formula; symmetry; system; theory; remark; result
MoF6 on clean monoclinic HfO2(001); -; coverage 0.95 per nm², intact; r2SCAN+rVV10; "partly dissociated, with a bond stretched by over 18%; the surface is metastable, as it has a lower form; at best metastable, as a reacted form is lower in r2SCAN+rVV10; a bond of the surface opens"; "shortest bond from adsorbate F to surface Hf 2.18 Å; shortest bond from adsorbate Mo to surface O 1.79 Å; maximum change in Mo–F bond length upon adsorption 0.377 Å"
Ta5N6; #193; interstitial Ti; optB86b-vdW on r2SCAN geometries; not checked against measurements; heat of solution of Ti from bulk titanium -0.63 eV
amorphous mixed oxide of indium, gallium and zinc in the atomic proportions 1:2:1; -; "O atom (neighbours Ga at 1.81 Å (which has 4 O), In at 2.07 Å (4 O), In at 2.42 Å (6 O); 2.03 Å from the defect) at an O vacancy (charge +2; the missing O was bonded to 1 In and 2 Ga; nearest metals Ga at 2.0 Å, In at 2.4 Å, Ga at 3.0 Å, Ga at 3.1 Å and Ga at 3.2 Å)"; r2SCAN; "not checked against measurements; a learned potential made the glass; without the cell's charged background, about 0.2 eV higher per unit of positive charge; with the core hole its sign may differ"; "initial-state O 1s core-level shift (CLS) from the mean O binding energy in the defect-free film -0.18 eV; initial-state ΔBE(O 1s) vs. the same atom without the defect 0.74 eV"
bare Cu(111) surface; -; "C atom (in C8H8O2Ru; bonded to H, 2 C and Ru; one of 4 alike) of reacted tricarbonyl(1,3-cyclohexadiene)ruthenium (split into C8H8O2Ru (on Cu) and CO (on Cu)), coverage 1.14 per nm²"; PBEsol ΔSCF on r2SCAN+rVV10 geometries; "not checked against measurements; other products may be lower"; core-level C 1s binding-energy shift (relative to C bonded to H, 2 C and Ru in gaseous Ru(chd)(CO)3, a mean over 4 such atoms, after adding the adsorbate-free surface's work function) -1.69 eV
titanium monosilicide; #62; bromine trapped by the silicon vacancy; RPBE on rescaled r2SCAN geometries; "not checked against measurements; the lowest interstitial has a host atom off its site, which may take a high barrier to reach; in the undisturbed crystal it would dissolve less, bind to vacancies more strongly and perhaps move faster; the small cell strains the interstitial, raising its energy"; "log10 of the vacancy-to-host-atom ratio at which half of the bromine is trapped at 100 °C -79.0; log10 of the vacancy-to-host-atom ratio at which half of the bromine is trapped at 400 °C -43.7; log10 of the vacancy-to-host-atom ratio at which half of the bromine is trapped at 800 °C -27.3"
zinc-blende cadmium telluride; -; Pb at the Cd position; HSE06; a further charge may be stable; minimum stable charge state 0.00 e
isolated O adatom on the clean, W-terminated WC(0001) surface; -; -; r2SCAN+rVV10; not checked against measurements; atomic adsorption energy with respect to the isolated atom (negative means binding) -7.745 eV
the reaction cyclo[CCCHCCH(O)CH]* → CHCCCHCCHO* on Ir(100); -; -; RPBE//rev-vdW-DF2; -; E_TS − E_IS, with the adsorbed reactant as initial state 0.58 eV
wurtzite AlN; P63mc; C on N's site next to Hf on Al's site, charge 0, C3v symmetry; HSE06 at r2SCAN's lattice; -; ⟨d(C–Al)⟩ over 3 Al neighbors of the defect C 1.914 Å
crystalline Si3Ge (P-4m2) with 1.9×10²⁰ cm⁻³ of Sb impurities at 1.56% Ge-site occupancy; -; ordered alloy, periodic array of neutral dopants, at the undoped r2SCAN lattice, no spin-orbit coupling; r2SCAN; the same calculation in HSE06 missed its lab check; "rigid-band electron optical effective mass of the undoped host at equal carrier density 0.450 m_0; unscreened free-carrier plasma energy from rigid filling of the undoped host's conduction bands to the same electron concentration 0.759 eV"
monoclinic zirconium dioxide; #14; Mg at the Zr position complexed with Nb at the Zr position, in its lowest form at each charge; HSE06; "the pair may not be bound; not checked against measurements"; "charge-state transition level (2-/3-) referenced to the VBM 4.89 eV; pressure derivative of the (-2/-3) level position above the valence-band maximum 24 meV/GPa; linear pressure coefficient of E_CBM − ε(-2/-3) -28 meV/GPa"
ruthenium(0001) carrying a quarter monolayer of oxygen in hcp hollows, (2×2); -; band of the umbrella of CH3 bonded to Al and Ru (one mode per cell) at the reacting site after the step AlMe3 → AlMe2* + Me*, 1.0 nm² cell; rev-vdW-DF2; "such values missed their lab check in r2SCAN+rVV10; the product may have lower forms"; harmonic frequency 1186 1/cm
an N vacancy with added F near the interface of SiO2 on the polar faces of Al0.25Ga0.75N; -; 1.3 Å into the Al0.25Ga0.75N from interface 1, the metal face, (0001), of Al0.25Ga0.75N against SiO2; HSE06; one site in one model; "net spin magnetic moment in charge state +1 1 Bohr magnetons; shortest bond length of the F atom, to Al, charge state +1 1.852 Å; q_IAO(F), charge state +1 -0.48 e; Hirshfeld spin population of the most spin-polarized atom, Ga, charge state +1 0.53 Bohr magnetons"
an O vacancy with added 2 H near the interface of amorphous HfO2 on amorphous SiO2; -; 1.5 Å into the amorphous SiO2 from interface 1; HSE06; "one site in one model; includes a wider rearrangement of the stack; not checked against measurements"; "−ΔE for the capture of 2 free H atoms, with q = 0 before and after capture 5.54 eV; energy required to remove 2 H as free atoms, with E_F at the CBM of amorphous HfO2 5.00 eV"
amorphous Ga2O3; -; O atom (bonded to 3 Ga at 1.82 to 1.96 Å), defect-free, quenched sample 8; r2SCAN with semicore states; "such values missed their lab check; a learned potential made the glass"; C_Q(¹⁷O) 4.89 MHz
quartz (silica); #154; Zr at the Si position complexed with Zr at the Si position, charge -1, spin 1/2, about C1 symmetry, nucleus: Zr with 4 O at 1.97 to 1.99 Å, part of the defect and with the most spin; HSE06; "hardly checked against measurements for such a metal; a lower, rearranged state exists; much of the isotropic part may be the PAW potential's error; the isotropic part is numerically unsure by about 3 MHz; the orbital term is left out, and may be large; the isotropic part lacks core polarization"; isotropic ⁹¹Zr HFCC -184 MHz
amorphous Ga-Zn oxide (Ga:Zn = 1:5); -; "O atom (bonded to 4 Zn; 3.08 Å from the defect) at an O vacancy (charge 0; the missing O was bonded to 4 Zn; nearest metals Zn at 1.5 Å, Zn at 1.7 Å, Zn at 2.4 Å, Zn at 2.9 Å and Zn at 3.0 Å)"; r2SCAN; "not checked against measurements; a learned potential made the glass; includes a lasting rearrangement of the glass; with the core hole its sign may differ"; "initial-state O 1s core-level shift (CLS) from the mean O binding energy in the defect-free film 0.22 eV; initial-state ΔBE(O 1s) vs. the same atom without the defect 0.23 eV"
bare (110) surface of InP; -; band of the antisymmetric Hf-Cl stretch of Cl bonded to Hf and In (one mode per cell) at the reacting site after the step HfCl4 → HfCl3* + Cl*, 1.5 nm² cell; rev-vdW-DF2; the product may have lower forms; average bond length for the stretching mode 2.343 Å
gas-phase abstraction Rh(EtCp)(cod) + H → Rh(cyclo[CH2CH2CHCHCH2CHCHCH])(EtCp) + H2; -; cod: 1,5-cyclooctadiene; ωB97M-V//ωB97X-D3(BJ); this method missed its lab check on activation energies; ΔH‡(298 K) relative to separated reactants on the doublet surface 14.4 kJ/mol
clean cobalt (0001) surface; -; ordered monolayer of the thiol C12H10S (R-SH → RS* + ½ H2, R = biphenyl-4-yl), 3.81 molecules per nm², 2 per cell; rev-vdW-DF2; this kind of calculation missed its lab check; height of the monolayer's topmost atom above that of the uncoated surface, excluding hydrogen atoms 8.9 Å
gaseous Ta(SH)4; -; name: tetrakis(sulfanyl)tantalum; binary-encounter-Bethe (BEB) theory on G0W0 levels//ωB97X-D3(BJ); not checked against measurements; "electron-impact TICS at 8 eV 0.0875 Å²; electron-impact TICS at 10 eV 0.430 Å²; electron-impact TICS at 12 eV 2.02 Å²; electron-impact TICS at 15 eV 5.73 Å²; electron-impact TICS at 20 eV 11.4 Å²; electron-impact TICS at 30 eV 18.2 Å²"
β-silicon nitride; -; Hf at the Si position complexed with Mg at the Si position, charge -1, spin 1/2, about Cs symmetry, nucleus: Si with 4 N at 1.73 to 1.75 Å, 3.23 Å from the atom with the most spin, mean of 2 alike; PBEsol on HSE06 geometries; the isotropic part lacks core polarization; "A_iso(²⁹Si) 3.62 MHz; silicon-29 dipolar hyperfine coupling constant (A∥ − A_iso)/2 -0.44 MHz"
H loss from Ti(CH3)Cl3* to form Ti(CH2)Cl3* and H* on the Si-terminated (111) facet of C54-type TiSi2 already bearing 17.6 Ti adatoms per nm²; -; 1.36 nm² cell; harmonic transition-state theory on optB88-vdW//rev-vdW-DF2; "the same calculation in rev-vdW-DF2 missed its lab check on clean surfaces' barriers; the program warned about an electronic state; it may split as it lands; may be too fast, as any rise to the separated fragments isn't counted"; "decadic logarithm of the forward rate coefficient in s⁻¹ at 200 °C 9.3; decadic logarithm of the forward rate coefficient in s⁻¹ at 300 °C 9.9; decadic logarithm of the forward rate coefficient in s⁻¹ at 400 °C 10.3"
Ge(111) covered by 1 ML F (one per top Ge atom); -; etch step (*Ge)3GeF + H2O(g) → (*Ge)2GeF(OH) + *GeH (H2O breaking the Ge-Ge back bond), 1.25 nm² cell; RPBE//r2SCAN+rVV10; r2SCAN+rVV10 missed its lab check on barriers; "activation energy E_a, referenced to the adsorbed state 1.94 eV; apparent activation barrier relative to the separated reactants 1.96 eV; backward reaction barrier 0.87 eV"
hydroxylated α-Al2O3(0001), with 15.3 bridging OH per nm²; -; "band of the torsion of CH3 bonded to Si (mixed with the skeletal bend at OH bonded to two Al; skeletal bend at Al bonded to six O; 4 modes per cell) at the reacting site before the step O-SiMe3* + AlMe3 → O-AlMe2* + SiMe4 (earlier: SiMe3(NMe2) binds at O-H and loses NMe2 as HNMe2), 1.4 nm² cell"; rev-vdW-DF2; "not checked against measurements; less sure, as it couples to atoms that were held"; integrated IR absorption intensity per cell, polarised along the surface normal 11 km/mol
vanadium nitride; #187; one added atom of iridium, having taken the site of one N, which it pushed off; r2SCAN; -; "Ir Bader charge -0.44 e; local magnetic moment on Ir 0 Bohr magnetons; relaxation volume 25.8 Å³; minimum Ir-N distance 1.92 Å; minimum Ir-V distance 2.19 Å"
the reaction Ni(tmeda)Cl2* → Ni(CH3N(CH2)CH2CH2N(CH3)CH3)Cl2* + H* on Al/Ni-terminated NiAl(110) precovered with 21.9 Ni per nm²; -; 1.64 nm² cell, tmeda: tetramethylethylenediamine; rev-vdW-DF2; "this method missed its lab check on clean surfaces' barriers; the program warned about an electronic state; an adsorbed state may be short-lived"; E_TS − E_IS, with the adsorbed reactant as initial state 0.70 eV
the reaction CH3CCH* → CH2CCH* + H* on Al/Ru-terminated RuAl(110); -; -; optB88-vdW//rev-vdW-DF2; the same calculation in rev-vdW-DF2 missed its lab check; "E_TS − E_IS, with the adsorbed reactant as initial state 0.96 eV; saddle-point energy with respect to the gaseous reactant -1.94 eV"
amorphous GeO2; -; reaction Ge-O + CH3OH → Ge-OCH3 + H-O of one molecule with one Ge-O bond, at one 1.75 Å bond picked for a low transition state, with the attacked Ge bonded to 4 O, and the leaving O to 2 Ge at an angle of 113° to the bond, in the product; r2SCAN+rVV10; "a learned potential made the glass; the attacked bond doesn't fully break"; "Ge–O distance for the scissile bond (attacked to departing atom) 2.13 Å; distance between the attacked Ge and the O of the molecule 1.77 Å; distance between the O of the molecule and the transferred H 1.99 Å; O(leaving)–H(transferred) distance 0.98 Å"
a free-standing (110) film of 6 cation layers cut from rutile (P42/mnm) TiO2; -; 2×1 cell, bare, doped with 2 Al for Ti and 1 O vacancy per 38 Å² cell, dopants in the outermost cation layer; PBEsol on r2SCAN+rVV10 geometries; not checked against measurements; "solution energy (taking up corundum and giving off rutile TiO2) 0.874 eV per Al; change in vacuum-level offset upon doping (face nearer the dopants minus far face) -0.39 eV"
the gas-phase protolysis Al(CH3CH(CH3)O)(CH3)2 + CH3C(O)OH → Al(CH3C(O)O)(CH3)2 + CH3CH(CH3)OH; -; -; ωB97X-D3(BJ); -; "interatomic distance R(Al-O) of the newly created bond in the first product 1.92 Å; BO_Mayer(Al–O) of the new bond in product 1 1.21; Hirshfeld partial charge on the Al atom of the first product 0.55 e; newly formed H–O bond distance in product 2 0.96 Å; Mayer bond order of the new H-O bond in the second product 0.98"
HCOOH* → CHOH* + O* on Mo(321) precovered with 9.0 CO/nm²; -; 1.11 nm² cell; harmonic transition-state theory on optB88-vdW//rev-vdW-DF2; "the same calculation in rev-vdW-DF2 missed its lab check on clean surfaces' barriers; the surface itself rearranges; the layer has a lower arrangement that the search missed; the barrier may be too high, as the path starts above the reactants' lowest state; the layer rearranges into a higher form than its reference, and a lower one may exist; the search may have missed a lower arrangement of the layer"; "decadic logarithm of the forward rate coefficient in s⁻¹ at 200 °C 9.1; decadic logarithm of the forward rate coefficient in s⁻¹ at 300 °C 9.7; decadic logarithm of the forward rate coefficient in s⁻¹ at 400 °C 10.2"